According to LAK on r²SCAN geometries, GaAlAs2 (space group P-4m2) in which Si replaces 3.12% of the Al atoms (3.4×10²⁰ cm⁻³) (ordered alloy, periodic array of neutral dopants, at the undoped r2SCAN lattice, no spin-orbit coupling) (remark: the same calculation in HSE06 missed its lab check) has a m_opt,∥c (undoped host, RBA, matched electron concentration) of 0.362 m_e and an optical effective mass perpendicular to the c axis (undoped host, rigid bands, same electron concentration) of 0.290 m_e.
According to TASK on r²SCAN geometries, heavily S-doped InN (P6₃mc) at a doping level of 4.5×10²⁰ cm⁻³ (1.39% of N replaced) (periodic array of neutral dopants, at the undoped r2SCAN lattice, no spin-orbit coupling) (remark: the same calculation in HSE06 missed its lab check) has a m_opt,∥c (undoped host, RBA, matched electron concentration) of 0.288 m_e and an optical effective mass perpendicular to the c axis (undoped host, rigid bands, same electron concentration) of 0.318 m_e.
According to r2SCAN, rhombohedral InGaZnO4 (R3m) with Ce substituting for 11.1% of the Zn (1.4×10²¹ dopants per cm³) (crystal with Ga and Zn in separate layers, periodic array of neutral dopants, at the undoped r2SCAN lattice, no spin-orbit coupling) (remark: the same calculation in HSE06 missed its lab check) has a m_opt,∥c (undoped host, RBA, matched electron concentration) of 0.519 m_e and an optical effective mass perpendicular to the c axis (undoped host, rigid bands, same electron concentration) of 0.444 m_e.
According to r2SCAN, anatase TiO2 (I41/amd) with Cl on 0.781% of the O sites (4.6×10²⁰ cm⁻³) (periodic array of neutral dopants, at the undoped r2SCAN lattice, site symmetry m, no spin-orbit coupling) (remark: the same calculation in HSE06 missed its lab check; another form is close in energy, and other methods may prefer it) has a m_opt,∥c (undoped host, RBA, matched electron concentration) of 5.09 m_e and an optical effective mass perpendicular to the c axis (undoped host, rigid bands, same electron concentration) of 0.541 m_e.
At the TASK on r²SCAN+rVV10 geometries level, hexagonal 2H-WSe2 (P63/mmc) with Se sites 2.08% occupied by P (6.7×10²⁰ dopants/cm³) (bulk layered crystal, periodic array of neutral dopants, at the undoped r2SCAN+rVV10 lattice, no spin-orbit coupling) (remark: the same calculation in HSE06 missed its lab check) shows a hole optical effective mass along c from the rigid bands of the pristine host at equal carrier density of 1.18 m_e and a rigid-band in-plane (⊥ c) optical effective mass of the undoped host at the same hole density of 0.708 m_e.
According to LAK on r²SCAN geometries, GaAlAs2 (P-4m2) with Cd on 12.5% of the Ga sites (1.4×10²¹ cm⁻³) (ordered alloy, periodic array of neutral dopants, at the undoped r2SCAN lattice, no spin-orbit coupling) (remark: the same calculation in HSE06 missed its lab check) has a hole optical effective mass along c from the rigid bands of the pristine host at equal carrier density of 0.527 m_e and a rigid-band in-plane (⊥ c) optical effective mass of the undoped host at the same hole density of 0.525 m_e.
According to r2SCAN, InGaZnO4:I (R3m) at a doping concentration of 7.7×10²⁰ cm⁻³ (1.56% of O replaced) (crystal with Ga and Zn in separate layers, periodic array of neutral dopants, site beside 1 Ga and 3 Zn, at the undoped r2SCAN lattice, no spin-orbit coupling) (remark: the same calculation in HSE06 missed its lab check) has a m_opt,∥c (undoped host, RBA, matched electron concentration) of 0.395 m_e and an optical effective mass perpendicular to the c axis (undoped host, rigid bands, same electron concentration) of 0.389 m_e.
According to HSE06 on r²SCAN geometries, Zn2SnO4 (P4122) with Ga at 3.1×10²¹ cm⁻³ on 12.5% of Zn sites (periodic array of neutral dopants, site beside 6 O, at the undoped r2SCAN lattice, site symmetry 2, no spin-orbit coupling) (remark: this method missed its lab check; another form is close in energy, and other methods may prefer it) has a m_opt,∥c (undoped host, RBA, matched electron concentration) of 0.556 m_e and an optical effective mass perpendicular to the c axis (undoped host, rigid bands, same electron concentration) of 0.573 m_e.
At the TASK on r²SCAN geometries level, Zn2SnO4 (P4122) with W at 1.5×10²¹ cm⁻³ on 6.25% of Zn sites (periodic array of neutral dopants, site beside 6 O, at the undoped r2SCAN lattice, site symmetry 2, no spin-orbit coupling) (remark: the same calculation in HSE06 missed its lab check) shows a m_opt,∥c (undoped host, RBA, matched electron concentration) of 0.482 m_e and an optical effective mass perpendicular to the c axis (undoped host, rigid bands, same electron concentration) of 0.489 m_e.
At the TASK on r²SCAN geometries level, InGaZnO4 (R3m) with V on 11.1% of the Zn sites (1.4×10²¹ cm⁻³) (crystal with Ga and Zn in separate layers, periodic array of neutral dopants, at the undoped r2SCAN lattice, no spin-orbit coupling) (remark: the same calculation in HSE06 missed its lab check) shows a m_opt,∥c (undoped host, RBA, matched electron concentration) of 0.557 m_e and an optical effective mass perpendicular to the c axis (undoped host, rigid bands, same electron concentration) of 0.444 m_e.
According to TASK on r²SCAN geometries, wurtzite CdSe (P63mc) with I on 2.78% of the Se sites (4.9×10²⁰ cm⁻³) (periodic array of neutral dopants, at the undoped r2SCAN+rVV10 lattice, no spin-orbit coupling) (remark: the same calculation in HSE06 missed its lab check) has a m_opt,∥c (undoped host, RBA, matched electron concentration) of 0.311 m_e and an optical effective mass perpendicular to the c axis (undoped host, rigid bands, same electron concentration) of 0.357 m_e.
At the TASK on r²SCAN+rVV10 geometries level, hexagonal 2H-WSe2 (P63/mmc) with Se sites 1% occupied by Cl (3.2×10²⁰ dopants/cm³) (bulk layered crystal, periodic array of neutral dopants, at the undoped r2SCAN+rVV10 lattice, no spin-orbit coupling) (remark: the same calculation in HSE06 missed its lab check) shows a m_opt,∥c (undoped host, RBA, matched electron concentration) of 0.568 m_e and an optical effective mass perpendicular to the c axis (undoped host, rigid bands, same electron concentration) of 0.575 m_e.
At the r2SCAN level, GaAlAs2 (space group P-4m2) in which Zn replaces 3.12% of the Al atoms (3.4×10²⁰ cm⁻³) (ordered alloy, periodic array of neutral dopants, at the undoped r2SCAN lattice, no spin-orbit coupling) (remark: the same calculation in HSE06 missed its lab check) shows a hole optical effective mass along c from the rigid bands of the pristine host at equal carrier density of 0.465 m_e and a rigid-band in-plane (⊥ c) optical effective mass of the undoped host at the same hole density of 0.469 m_e.
According to HSE06 on r²SCAN geometries, Zn2SnO4 (P4122) with Mo at 1.5×10²¹ cm⁻³ on 6.25% of Zn sites (periodic array of neutral dopants, site beside 6 O, at the undoped r2SCAN lattice, no spin-orbit coupling) (remark: this method missed its lab check) has a m_opt,∥c (undoped host, RBA, matched electron concentration) of 0.449 m_e and an optical effective mass perpendicular to the c axis (undoped host, rigid bands, same electron concentration) of 0.457 m_e.
According to TASK on r²SCAN geometries, Si3Ge (space group P-4m2) in which Be replaces 2.08% of the Si atoms (7.5×10²⁰ cm⁻³) (ordered alloy, periodic array of neutral dopants, site beside 2 Si and 2 Ge, at the undoped r2SCAN lattice, site symmetry mm2, no spin-orbit coupling) (remark: the same calculation in HSE06 missed its lab check; another form is close in energy, and other methods may prefer it) has a hole optical effective mass along c from the rigid bands of the pristine host at equal carrier density of 0.344 m_e and a rigid-band in-plane (⊥ c) optical effective mass of the undoped host at the same hole density of 0.343 m_e.
At the LAK on r²SCAN geometries level, GaAlAs2 (space group P-4m2) in which Se replaces 1.56% of the As atoms (3.4×10²⁰ cm⁻³) (ordered alloy, periodic array of neutral dopants, at the undoped r2SCAN lattice, no spin-orbit coupling) (remark: the same calculation in HSE06 missed its lab check) shows a m_opt,∥c (undoped host, RBA, matched electron concentration) of 0.362 m_e and an optical effective mass perpendicular to the c axis (undoped host, rigid bands, same electron concentration) of 0.290 m_e.